Computed values

| Formula | Space group | Case | Functional | Remark | Result |
|---|---|---|---|---|---|
| a (110) superlattice of perovskite SrTiO3 and SrZrO3 | - | 1 and 1 cation planes in turn, stress-free, space group P21 | PBEsol | not checked against measurements | lowest zone-center optical phonon (40-atom cell, no LO-TO splitting) 64 cm-1; highest zone-center optical phonon (40-atom cell, no LO-TO splitting) 804 cm-1 |
| RuAl | Pm3̄m | S at an interstitial site, most stable position, S coordination: 2 Al + 4 Ru, S source: S₂(g) | PBEsol on rescaled r²SCAN geometries | not checked against measurements | solution energy (without zero-point energy) 1.87 eV; solution energy (with zero-point energy from r2SCAN) 1.93 eV |
| monoclinic ZrO₂(1̄11) hydroxylated to 4.5 bridged OH groups/nm² | - | surface Zr atom (bonded to 8 O; 1.9 Å below the adsorbate-free surface's top heavy atom) beside reacted SiH2Cl2 (split into SiH2 (on O) and 2 × Cl (on Zr)), coverage 0.75 × 10¹⁴ cm⁻² | r²SCAN ΔSCF on r²SCAN+rVV10 geometries | its lab check passed, but had no case like this; its calibration, in a metal, may not carry over; other products may be lower; less sure for a transition metal in a compound | core-level Zr 3d5/2 binding energy (from the vacuum level of the adsorbate-free surface, calibrated to one measured line) 186.19 eV |
| gas-phase dissociative ionization e⁻ + tBuCHO → tBu⁺ + HCO + 2 e⁻ | - | parent molecule: 2,2-dimethylpropanal | CCSD(T)//ωB97X-D3(BJ) | - | thermochemical threshold energy at 0 K 10.26 eV |
| antiparallel (AP) bilayer SnSe₂ at 50% of the sliding displacement from AbC/AcB to AbC/BaC | - | under -2% biaxial strain, stacking listed bottom to top, anions in uppercase | HSE06-D3(BJ) on r²SCAN+rVV10 geometries | not checked against measurements; sensitive to the layer spacing, which this method didn't relax | energy relative to AbC AcB stacking 27.50 meV per unit cell |
| clean Ru(0001) versus NH₂/NH₃-terminated AlN(0001) (3:1 ratio, all topmost Al atoms capped) | - | initial uptake of bis(ethylcyclopentadienyl)ruthenium with no inhibitor, P_prec = 10 Pa | transition-state theory on r²SCAN+rVV10 (no better than guessing on published processes) | this method missed its lab check on sticking probabilities; first steps on ideal surfaces, not a film's selectivity; this approach missed its lab check on selectivity; uptake on AlN may be too low; uptake on Ru(0001) may be too high | log10 of the uptake rate on Ru(0001) over that on AlN (150 °C) 36.6; log10 of the uptake rate on Ru(0001) over that on AlN (250 °C) 30.5; log10 of the uptake rate on Ru(0001) over that on AlN (350 °C) 26.3 |
| amorphous oxide with a metal composition of In:Ga:Zn = 1:4:1 | - | Ga atom (bonded to 6 O at 1.92 to 2.04 Å), defect-free quenched configuration #2 | r2SCAN | such values missed their lab check; a learned potential made the glass | quadrupole coupling C_Q of ⁷¹Ga -6.4 MHz; field-gradient asymmetry η 0.76 |
| the aqueous cleavage of the Ge-Ge bond of GeH(GeH3)(SiH3)-GeH3 (a cluster model of SiGe) by OH⁻ | - | 3 further explicit waters, etchant at 1 mol/L, direct path with no adduct | r²SCAN-D4/SMD//B3LYP-D4 | this method missed its lab check | Gibbs energy of the reactant complex relative to the separated reactants (25 °C) 26.8 kJ/mol; Gibbs energy of the first transition state relative to the separated reactants (Ge-O forms, Ge-Ge breaks and H transfer, 25 °C) 88.4 kJ/mol; Gibbs energy of the intermediate relative to the separated reactants (with the bond broken and a new group on the center, 25 °C) 89.1 kJ/mol; Gibbs energy of the second transition state relative to the separated reactants (H transfer, 25 °C) 99.9 kJ/mol; Gibbs energy of the product complex relative to the separated reactants (25 °C) 44.1 kJ/mol |
| hydrogenated amorphous silicon carbonitride (SiCN:H) with 39% H (modelled as Si36N22C28H54) | - | reaction Si-H + H2 → Si-H + H2 of one molecule with one Si-H bond, at one 1.48 Å bond picked for a low transition state, with the attacked Si bonded to 1 H and 3 C, and the leaving H to 1 Si, in the product | r²SCAN+rVV10 | the glass is a bond-switching model | distance from the attacked Si to the molecule's attacking H 1.48 Å |
| polar orthorhombic (Pca21) HfO₂ | - | +3% biaxially strained (111) film, homogeneous polarization reversal, O ions traversing the metal planes, Pbcm path | HSE06 on r²SCAN+rVV10 geometries | not checked against measurements | switching barrier 224.2 meV per formula unit |
| gaseous Ru(cod)(CO)2⁺ | - | doublet, cation of: dicarbonyl(1,5-cyclooctadiene)ruthenium | ωB97X-D3(BJ) | - | Hirshfeld charge on the Ru atom 0.38 e; Hirshfeld charge on the 1,5-cyclooctadiene ligand 0.47 e; Hirshfeld charge on each carbonyl ligand 0.08 e; Hirshfeld spin population on the Ru atom 0.96; Hirshfeld spin population on the 1,5-cyclooctadiene ligand 0.03; Hirshfeld spin population on each carbonyl ligand 0.00 |
| clean Cu₂O(111) | - | surface O atom (bonded to 4 Cu; 1.1 Å below the surface's top heavy atom; one of 4 alike) | HSE06 ΔSCF on r²SCAN+rVV10 geometries | its lab check passed, but had no case like this; another termination may be more stable; the surface is metastable, as it has a lower form | core-level O 1s binding energy (from the vacuum level, calibrated to one measured line) 536.12 eV; core-level O 1s binding-energy shift (relative to the substrate's own line) 0.45 eV |
| gas-phase reaction Al(C2H5)2(hfac) → Al(C2H5)2 + hfac | - | hfac: hexafluoroacetylacetonate | CCSD(T)//PBE0-D3(BJ) | not checked against measurements | reaction enthalpy at 298 K 585.3 kJ/mol |
| Ge(110), with one H on each top Ge atom | - | etch step (*Ge)(*GeH)2GeF + H2O(g) → (*Ge)(*GeH)GeF(OH) + *GeH2 (H2O breaking the Ge-Ge chain bond), 1.36 nm² cell | r²SCAN+rVV10 | - | length of the new Ge-O bond in the product 1.80 Å; length of the new Ge-H bond in the product 1.55 Å |
| *CH₃CH₂CHC → *CH₃CHCHC + *H on the Al/Rh-terminated RhAl(110) facet | - | - | RPBE//rev-vdW-DF2 | - | activation barrier from the adsorbed reactant 1.01 eV |
| gas-phase dissociation Te(iPr)Cl → TeCl + iPr | - | - | r²SCAN-D4//ωB97X-D3(BJ) | not checked against measurements | bond dissociation energy at 0 K 1.88 eV |
| gas-phase ion-pair formation e⁻ + PH2(OMe) → PH2⁻ + OCH3⁺ (rearranged) + e⁻ | - | - | r²SCAN-D4//ωB97X-D3(BJ) | not checked against measurements | thermochemical threshold energy at 0 K 9.37 eV |
| gas-phase dissociative ionization e⁻ + GeCpCl3 → GeCpCl2 + Cl⁺ + 2 e⁻ | - | - | ωB97M-V//ωB97X-D3(BJ) | not checked against measurements | thermochemical threshold energy at 0 K 16.93 eV |
| Mg4 cluster on H-terminated Si(111) (one H per top Si atom) | - | unreacted with the surface | rev-vdW-DF2 | the same calculation in r2SCAN+rVV10 missed its lab check; a larger cell may hold a lower, longer shape; rests on an intact structure that is metastable against reacting with the surface | energy of the heaped or upright form less the flat-lying form -0.15 eV |
| dissociative electron attachment to gas-phase MnH(CO) yielding Mn(CO)⁻ + H | - | - | ωB97M-V//ωB97X-D3(BJ) | not checked against measurements; spin-contaminated | thermochemical threshold energy at 0 K 1.99 eV |
| otherwise H-covered Si0.25Ge0.75(001)-2×1, strained to the lattice of Si (−3.0%) | - | reaction Si2H6(g) → SiH3* + SiH3* (dissociative adsorption) at the two atoms of one dimer (bare Si and bare Si), 2.36 nm² cell | r²SCAN+rVV10 | not checked against measurements; one random arrangement of the alloy | adsorption energy before reaction (negative if bound) -0.47 eV; reaction energy (from the separated reactants to the product) -2.63 eV |
| α-As₂Se₃ | - | Ti at an interstitial site | HSE06 | - | distance from the Ti atom to its nearest neighbour, Se (charge +3) 2.45 Å; distance from the Ti atom to its nearest neighbour, Se (charge +2) 2.64 Å; distance from the Ti atom to its nearest neighbour, Se (charge 0) 2.40 Å; distance from the Ti atom to its nearest neighbour, Se (charge -2) 2.42 Å |
| clean TiN(100) | - | C atom (in C2H6N; bonded to 3 H and N; one of 2 alike) of the adsorbed product of the step SiMe3(NMe2) → SiMe3* + NMe2*, coverage 0.86 × 10¹⁴ cm⁻² | PBEsol ΔSCF on r²SCAN+rVV10 geometries | not checked against measurements; the product may have lower forms; the hole is probably overscreened in this small cell | core-level C 1s binding-energy shift (relative to C bonded to 3 H and N in gaseous SiMe3(NMe2), after adding the adsorbate-free surface's work function) -2.15 eV |
| monoclinic (P21/c) HfO2 with Mg on 3.12% of the cation sites and compensating vacancies on 1.56% of the O sites | - | stress-free, one quasi-random Hf31MgO63 cell | r²SCAN+rVV10 | not checked against measurements | mean optical permittivity 4.51 |
| isolated system of one neutral zirconium atom and one neutral indium atom | - | lowest electronic state found, relative to the separated-atom limit | scalar-relativistic LDA | not checked against measurements | interaction energy (0.3 Å apart) 11439.0 eV; interaction energy (0.35 Å apart) 7857.9 eV; interaction energy (0.4 Å apart) 5423.5 eV; interaction energy (0.45 Å apart) 3845.3 eV; interaction energy (0.5 Å apart) 2824.2 eV; interaction energy (0.6 Å apart) 1627.1 eV |
| amorphous InGaZnO4 with 6.9 OH per nm² | - | reaction O-H* + SiCl4 → O-SiCl3* + HCl (first ligand exchange), 1.16 nm² cell | r²SCAN+rVV10 | not checked against measurements; one patch of a glass that a learned potential made | adsorption energy before reaction (negative if bound) -1.25 eV; reaction energy (from the separated reactants to the separated products) -0.89 eV; reaction energy (from the separated reactants to the adsorbed products, before desorption) -1.25 eV; desorption energy of the gaseous product 0.36 eV |
| isolated system of one neutral oxygen atom and one neutral strontium atom | - | lowest electronic state found, relative to the separated-atom limit | scalar-relativistic PBE0 | not checked against measurements | interaction energy (1.6 Å apart) -2.654 eV |
| bare Mo(110) | - | reaction MoCl5 → MoCl5* (between the inhibitors) at a full inhibitor layer of butanal (bound by butanal → C4H7O* + ½ H2; 5.9 per nm²), 1.54 nm² cell | optB88-vdW//r²SCAN+rVV10 | not checked against measurements; the adsorbed precursor is ionized, so this holds only at about one per cell; the inhibitors move aside, over an unknown barrier; the top may be a constrained point on the way into the layer | activation barrier (from the adsorbed state) 1.00 eV |
| rock-salt MgO | - | substitutional Sc impurity at the Mg site, +1 charge state, excluding phonon scattering by free carriers | PBEsol (partly with r²SCAN force constants) + T-matrix and Boltzmann transport | the same calculation in r2SCAN missed its lab check on dopants that give free carriers; the defect's scattering is probably a little low | lattice thermal conductivity at 300 K (1e17 defects/cm³) 54.2 W/(m K); lattice thermal conductivity at 300 K (1e18 defects/cm³) 54.2 W/(m K); lattice thermal conductivity at 300 K (1e19 defects/cm³) 53.5 W/(m K); lattice thermal conductivity at 300 K (1e20 defects/cm³) 48.4 W/(m K); lattice thermal conductivity at 300 K (1e21 defects/cm³) 32.3 W/(m K) |
| the gas-phase insertion CuCl + SiH2 → Cu(SiH2Cl) | - | - | ωB97M-V//ωB97X-D3(BJ) | this method missed its lab check on transition metals' reaction enthalpies | reaction enthalpy at 298 K -246.3 kJ/mol; Gibbs energy of reaction at 100 °C and 1 bar -194.9 kJ/mol; Gibbs energy of reaction at 200 °C and 1 bar -181.0 kJ/mol; Gibbs energy of reaction at 300 °C and 1 bar -167.1 kJ/mol; Gibbs energy of reaction at 400 °C and 1 bar -153.3 kJ/mol |
| otherwise hydrogen-covered (0001) face of 4H-SiC with bilayer steps | - | reaction Cl* + H* → HCl(g) (recombinative desorption) at two neighbouring atoms of a step's edge (C-Cl and C-H), slab model with a 2.62 nm² lateral cell | r²SCAN+rVV10 | not checked against measurements | reaction energy (to the separated products) 2.96 eV |
| gaseous TeBr2 | - | name: tellurium dibromide | binary-encounter-Bethe (BEB) theory on Hartree-Fock orbitals with an ωB97M-V threshold | not checked against measurements | total electron-impact ionization cross section at 70 eV 12.7 Å²; total electron-impact ionization cross section at 100 eV 11.7 Å²; total electron-impact ionization cross section at 200 eV 8.59 Å²; total electron-impact ionization cross section at 500 eV 4.74 Å²; total electron-impact ionization cross section at 1000 eV 2.80 Å² |